Calculated properties

According to r2SCAN+rVV10, monoclinic K₃Ac₂BiSe₆ [C2/m] has a volume of 32.6 Å³/atom. According to r2SCAN, monoclinic Sr₃Zn₂In₂ [C2/m] has a mean Bader charge (Sr) of 1.32 e, a mean Bader charge (Zn) of -0.72 e and a mean Bader charge (In) of -1.25 e. At the r2SCAN level, tetragonal La₂Cu₄AgSn₃ [P4̄m2] shows a reflectance (450 nm) of 47 %, a reflectance (550 nm) of 50 %, a reflectance (633 nm) of 51 % and a reflectance (650 nm) of 51 %. According to r2SCAN, orthorhombic HfZr₁₄Ti [Amm2] has a states at Fermi level with spin-orbit coupling of 1.13 per eV per atom and a cohesive energy with spin-orbit coupling of 5.49 eV/atom. According to r2SCAN, orthorhombic YZrFe₁₀ [Pmmm] has a resistivity times mean free path along worst axis of 19.2 ×10⁻¹⁶ Ω m² and a spin polarisation of current of 47 %. At the r2SCAN+rVV10 level, tetragonal CsSbCl₄F₂ [P4₂/m] shows an energy above hull of 56 meV/atom, a cohesive energy of 3.15 eV/atom, a density of 2.78 g/cm³ and a formation energy with spin-orbit coupling of -1.816 eV/atom. At the r2SCAN shifted to the HSE06 gap level, orthorhombic barium cuprate [Cmcm] shows an onset of direct absorption at 1 per μm of 3.39 eV, a calculated onset above band gap of 0.30 eV, an onset of direct absorption at 10 per μm of 3.43 eV, a direct absorption at 589 nm of 0.00 per μm and an efficiency of an ideal solar cell 0.5 μm thick by direct absorption of 1.7 %. According to r2SCAN+rVV10 shifted to the HSE06 gap, Rb3ScSb2 [Ibam] has a refractive index at 589 nm (along a) of 3.09, a refractive index at 589 nm (along b) of 3.15 and a refractive index at 589 nm (along c) of 3.27.